When CrLiSe$_{2}$(11-20) surface (R-3m) (3.7 Å thick) is calculated with r2SCAN+rVV10, the highest spin moment of any atom is 3.078 μ_B.
We ran r2SCAN on Pb substituting for Sc in Sc2C3N6 (R-3c) (1 in 8) and found that its a-axis length is 6.040 Å, its unit-cell edge length c is 29.11 Å, its average of the 6 shortest interatomic distances from the doping site is 2.435 Å and its per-atom volume change ΔV/V$_{0}$ is 3.277 %.
When As$_{3}$Ba$_{5}$ (P6$_{3}$/mcm) is calculated with r2SCAN, the cell volume per atom is 38 Å3/atom.
When molybdenum incorporated on the antimony sublattice in Cd$_{2}$O$_{6}$SbY (R3) (1 of 4 replaced) is calculated with PBEsol, the ΔE$_{sub}$ is -0.7 eV.
We ran HSE06 on PtRu$_{2}$Sc$_{3}$(110) surface (P4/mmm) (9.1 Å thick) (remark: doubtful: it includes the strain energy of another functional's geometry) and found that its surface energy per unit area is 2.0 J/m^2.
We ran MACE-MPA-0 (machine-learned potential) on a neutral titanium-on-gallium antisite defect in C$_{3}$Ga$_{2}$Ti$_{5}$ (R-3m) (40-atom supercell, elemental reference states) and found that its E$_{f}$ is 1.5 eV.
When YZrAs (I4/mmm) is calculated with PBEsol, the lowest zone-center optical phonon frequency (negative if imaginary) is 104.0 cm⁻¹.
We ran B1WC on LaNa$_{2}$Te$_{4}$Y (P2/m) and found that its theoretical band gap is 2.0 eV.
We ran DD-r2SCANH on iridium incorporated on the zirconium sublattice in zircon (O$_{4}$SiZr) (1 of 6 replaced) and found that its theoretical energy gap between occupied and unoccupied states is 3.343 eV, its total spin magnetic moment of the cell is 1 μ_B and its highest spin moment of any atom is 0.725 μ_B.
When CoW$_{2}$ (I4/mcm) is calculated with r2SCAN-L, the average DOS within approximately ±0.2 eV of the Fermi level is 0.854 states/eV per atom.
When Ag$_{2}$BiSbSe$_{4}$(110) surface (Imma) (14.3 Å thick) is calculated with HSE06, the CBM depth below vacuum is 3.8 eV.
We ran HSE06 on AsBa$_{2}$NZn(010) surface (P2$_{1}$/m) (4.1 Å thick) and found that its theoretical min. direct gap is 1.341 eV.